| formula | symmetry | system | theory | remark | result |
|---|---|---|---|---|---|
| Si(100)-(2×1) surface with every surface dimer terminated by one H per atom | - | etch step F2(g) → 2 F (together on a further Si), with the surface's Si-Si and Si-H parted, and Si-H formed (the first reaction of F2 near the Si-Si dimer bond of (*Si)2(*SiH)SiF), surface area of 1.18 nm² per cell | rev-vdW-DF2//r2SCAN+rVV10 | not checked against measurements | E_ads before reaction (negative = bound) -0.12 eV |
| clean α-Fe2O3(01-12) | - | reaction Fe(OCH3)3* + 3 H* (on O) → Fe vacancy holding 3 H + Fe(OCH3)3(g) at a top Fe atom (originally bonded to 5 O), surface area of 1.35 nm² per cell | rev-vdW-DF2//r2SCAN+rVV10 | not checked against measurements | etch product desorption energy 3.14 eV |
| dissociation of Mo(NH2)(HI)I3* into Mo(NH2)I3* and HI* on Mo/N-terminated β-Mo2N(001) | - | - | harmonic transition-state theory on RPBE//rev-vdW-DF2 | the program warned about an electronic state; only an estimate, as no saddle converged | log10 kf(200 °C) in s⁻¹ 12.4; log10 kf(300 °C) in s⁻¹ 12.5; log10 kf(400 °C) in s⁻¹ 12.5 |
| non-crystalline In–Ga–Zn oxide with [In]:[Ga]:[Zn] = 3:1:2 | - | Ga atom (bonded to 4 O; 3.27 Å from the defect) at two interstitial H from a split H2 (charge 0; as one H on metal and a hydroxyl; the metals nearest to either H are Zn at 1.6 Å, Zn at 1.9 Å, Ga at 2.3 Å, Zn at 2.5 Å and In at 2.7 Å) | HSE06 on r2SCAN geometries | such values missed their lab check; a learned potential made the glass; includes a lasting rearrangement of the glass | C_Q (e²qQ/h) of ⁷¹Ga 17.5 MHz |
| SiH4 adsorbed on the Si-terminated HfSi(210) surface (b < c < a) | - | - | rev-vdW-DF2 | this method missed its lab check on binding energies | Gibbs adsorption energy within the harmonic approximation at 200 °C and 10 Pa -0.03 eV; Gibbs adsorption energy within the harmonic approximation at 300 °C and 10 Pa 0.21 eV; Gibbs adsorption energy within the harmonic approximation at 400 °C and 10 Pa 0.45 eV |
| HfSiO4 | I41/amd | vanadium (V, which isn't a vacancy) on Hf's site, in its lowest form at each charge | DD-r2SCAN | not checked against measurements | relaxation volume for q = -1, EF at the VBM -2.1 Å3; relaxation volume of the defect with charge -1, electron chemical potential at the CBM -6.0 Å3 |
| CoAl | Pm-3m | interstitial Br, under 1 bar of Br2, if no compound forms | r2SCAN+rVV10 on rescaled r2SCAN geometries | not checked against measurements; run without spin, though r2SCAN would give the crystal moments; the small cell strains the interstitial, raising its energy | log10 of the bromine solubility (atoms per host atom) at 100 °C -145.5; log10 of the bromine solubility (atoms per host atom) at 400 °C -82.7; log10 of the bromine solubility (atoms per host atom) at 800 °C -53.5 |
| amorphous oxide of In and Zn in the atomic ratio 1:2 | - | O atom (bonded to 1 In and 3 Zn; 3.30 Å from the defect) at interstitial H (charge -1; as a hydroxyl; nearest metals Zn at 2.2 Å, Zn at 2.2 Å, Zn at 2.6 Å, In at 2.7 Å and In at 2.9 Å) | HSE06 on r2SCAN geometries | such values missed their lab check; a learned potential made the glass; it may ionize in a larger cell; metals trap two of the electrons, and in HSE06 such forms are almost never as stable as charge +1 | C_Q(¹⁷O) -1.50 MHz |
| Al-doped, O-deficient tetragonal Hf0.25Zr0.75O2 (P42/nmc) with Al on 6.25% of cation sites and compensating vacancies on 1.56% of O sites | - | σ = 0, single SQS configuration, Zr23Hf7Al2O63 | DFT (LDA) | the same calculation in r2SCAN+rVV10 missed its lab check; the cell is held, and may deform if free | mean static k value at fixed strain 39.1; smallest principal component of the clamped static dielectric tensor 20.7; ε2^S (static, ε1^S ≤ ε2^S ≤ ε3^S, principal values) 43.3; ε_max^S (static, largest principal value) 53.5 |
| monoclinic HfO2(001) between TiN(111) electrodes | - | Ti atom (bonded to 3 N at 2.00 to 2.14 Å and 3 O at 2.03 to 2.17 Å; bonded to the added O; in the electrode's outer plane) at interstitial O (0.9 Å outside the electrode's outer plane) in a stack | r2SCAN ΔSCF | atoms' shifts narrowly missed their lab check; one small model of the interface | Ti 2p binding energy shift with respect to the same atom without the defect 0.32 eV |
| MnP-type RhSi(011) slab with one Ir-for-Si substitution 1.4 Å from its Si-terminated surface | - | unit cell with b < a < c | r2SCAN+rVV10 on rescaled rev-vdW-DF2 geometries | the same calculation in rev-vdW-DF2 missed its lab check on pure metals | Ir-for-Si substitution energy vs. solid iridium and silicon 3.34 eV; energy change on moving the impurity to this site from an equivalent site 4.2 Å below the surface -0.62 eV |
| Hf(NMe2)4 adsorbed on GaN(10-10), with one F on each top Ga and one H on each top N | - | molecular adsorption, coverage 1.01 nm⁻² | HSE06-D3//r2SCAN+rVV10 | not checked against measurements; at best metastable, as a reacted form is lower in r2SCAN+rVV10 | adsorption energy, negative when adsorption is favourable -1.63 eV |
| corundum (alumina) | - | Ni in an interstitial position, charge +3, spin 1/2, about Ci symmetry, nucleus: O with 1 Ni at 1.85 Å and 4 Al at 1.91 to 2.17 Å, 1.85 Å from the atom with the most spin, mean of 2 alike | DD-PBE0 on HSE06 geometries | - | isotropic hyperfine parameter a for ¹⁷O -10.7 MHz; anisotropic part b of the ¹⁷O hyperfine interaction (A∥ = a_iso + 2b) -0.44 MHz; ¹⁷O NQCC -4.66 MHz; net spin within the atom's Voronoi cell -0.010 electrons |
| reaction Rh(hfac)* + O* → Rh(CF3C(O)CC(CF3)O)* + OH* on Rh(100) | - | hfac: hexafluoroacetylacetonate | harmonic transition-state theory on rev-vdW-DF2 | this method missed its lab check on barriers; a bond is so stretched that an adsorbate may be little more than its pieces; the barrier may be too low, as DFT didn't follow the whole path | log10 of the site-normalized forward rate constant in s⁻¹ at unit coverages, 200 °C 0.7; log10 of the site-normalized forward rate constant in s⁻¹ at unit coverages, 300 °C 2.8; log10 of the site-normalized forward rate constant in s⁻¹ at unit coverages, 400 °C 4.2 |
| a-Si3N4 with 4.3 F/nm² and 4.3 NH/nm² | - | C atom (bonded to 3 H and Al; one of 3 alike) of intact adsorbed AlMe3, adsorption density 0.86 nm⁻² | r2SCAN ΔSCF on r2SCAN+rVV10 geometries | its lab check passed, but had no case like this; one small patch, and a learned potential made the glass; the surface is metastable, as it has a lower form | C 1s binding energy (referenced to the vacuum level of the adsorbate-free surface, calibrated to one measured line) 287.49 eV |
| reaction Si3H8* → SiH3SiH2* + SiH3* on Ni-terminated δ-Ni2Si(100) (axes b < a < c) precovered with 2.9 CH2CHCH2 per nm² | - | in-plane cell area 1.05 nm² | harmonic transition-state theory on rev-vdW-DF2 | this method missed its lab check on clean surfaces' barriers; the layer rearranges into a higher form than its reference, and a lower one may exist | log10 of the unblocked reaction probability per gas-surface encounter at 300 °C (no blocking by the layer) 0.0 |
| wet-etch cleavage of the Si-C bond of SiF3-CF3 by HF2⁻ in water (cluster stand-in for an as-deposited or plasma-exposed low-k film) | - | explicit solvation by 3 further H2O, 1 mol dm⁻³ etchant, by an associative mechanism | ωB97M-V/C-PCM//B3LYP-D4 | this method missed its lab check | ΔG of the first intermediate (adduct) vs. separated reactants at 25 °C -69.3 kJ/mol; relative Gibbs energy of TS2 at 25 °C (forming Si–F bond, 2 H transfers, separated reactants = 0) -62.5 kJ/mol; Gibbs energy ΔG of the 2nd intermediate (addition complex) relative to the infinitely separated reactants at 25 °C -86.7 kJ/mol; Gibbs energy of the third transition state relative to the separated reactants (Si-C breaks and 2 H transfers, 25 °C) 20.5 kJ/mol; ΔG of the product complex vs. separated reactants (25 °C) -200.3 kJ/mol |
| amorphous In-Ga-Zn oxide (In:Ga:Zn = 1:3:2) | - | O atom (bonded to 2 Ga and 1 Zn; 2.78 Å from the defect) (the higher in coupling of 2 such) at interstitial H (charge +1; as a hydroxyl; nearest metals Ga at 2.3 Å, Ga at 2.4 Å, Zn at 2.5 Å, Zn at 2.9 Å and Ga at 3.1 Å) | HSE06 on r2SCAN geometries | such values missed their lab check; a learned potential made the glass; includes a lasting rearrangement of the glass | C_Q(¹⁷O) 6.14 MHz |
| amorphous oxide of In and Zn in the atomic ratio 5:1 | - | O atom (bonded to 4 In; 3.40 Å from the defect) at an O vacancy holding one H (charge +1; as H on metal; the missing O was bonded to 4 In; nearest metals In at 2.1 Å, In at 2.2 Å, In at 2.2 Å, In at 2.4 Å and In at 3.8 Å) | DFT-r2SCAN | not checked against measurements; a learned potential made the glass; includes a lasting rearrangement of the glass; without the cell's charged background, about 0.2 eV higher per unit of positive charge; with the core hole its sign may differ | O 1s binding energy shift in the initial-state approximation, relative to the O mean in the pristine film 0.11 eV; initial-state O 1s core-level shift (CLS) from the same atom's binding energy in the pristine structure -0.17 eV |
| 4H-silicon carbide | P6_3mc | complex formed by a vanadium substitutional on Si and H in an interstitial position, 4H polytype, charge +2, on the Si site with 4 C at 1.88 to 1.89 Å, atom: Si with 4 C at 1.84 to 1.97 Å and 1 V at 2.52 Å, 2.5 Å from the defect | r2SCAN ΔSCF | such values missed their lab check; the frozen core may make Si's shifts 10 to 20% too large | Si 2p XPS chemical shift vs. the equivalent site in the defect-free crystal 1.14 eV; Si 2p core-level shift with respect to the site-averaged pristine bulk value 1.15 eV; initial-state contribution to the Si 2p core-level shift relative to the same site in the perfect crystal 1.20 eV; final-state contribution to the Si 2p core-level shift relative to the same site in the perfect crystal -0.06 eV |
| BN | F-43m | O on N's site next to O on N's site, charge 0, Cs symmetry, atom: the defect's O with the shorter distance to its nearest B, with 3 B as neighbours | DFT-r2SCAN | - | Einstein frequency along the stiffest axis (all other atoms fixed) 850 cm-1; Einstein wavenumber along the intermediate principal axis (all other atoms fixed) 790 cm-1; Einstein wavenumber along the softest principal axis (all other atoms fixed) 471 cm-1 |
| fluorinated m-ZrO2(-111) with 18.0 F/nm² | - | reaction Zr* + 4 F* + CH3CN(g) → Zr vacancy + ZrF4(CH3CN)(g) at a top Zr atom (originally bonded to 6 F; already out on the surface, 6.4 Å from its lattice site), with surface reconstruction, 1.33 nm² surface cell | HSE06-D3(BJ)//r2SCAN+rVV10 | not checked against measurements; the surface has many rebuilt forms, and lower ones may exist; the surface is metastable, as it has a lower form | energy change of the overall reaction per etched atom 1.71 eV |
| alpha-quartz germanium dioxide | - | Ru_i diffusion, path: the lowest for long-range travel along one line, charge +1 | DFT-HSE06 | not checked against measurements | diffusion barrier 0.13 eV; volume of migration, defined as +∂Em/∂p 9.0 Å3 |
| (001)-oriented polar orthorhombic Hf0.5Zr0.5O2 (space group Pca2_1) between short-circuited oxygen-terminated RuO2(100) electrodes | - | 8 cation planes thick, ordered alloy, rutile RuO2 strained to fit the film, abrupt single-domain model, polarization counted from cubic fluorite, with 1/2 O removed and 1/2 N added for each outermost cation at its top interface, polarized away from the top interface | r2SCAN+rVV10 | the same calculation in HSE06 missed its lab check; an electrode reconstructed; sensitive to spin | electron barrier height for polarization directed away from the interface 2.94 eV; electron Schottky barrier height with polarization pointing toward the interface 1.95 eV; EF − EV at the interface that the polarisation points away from 1.65 eV; φBp at the interface where P points from the film into the electrode 2.64 eV |